formula  space group  system  method  mean nearest-neighbour distance [Å]  slab thickness between the outermost nuclei [Å]  smallest interatomic separation [Å]
C49 TiSi2  Cmcm  (100) surface, 3.5 Å film  PBEsol  2.432  2.374  2.370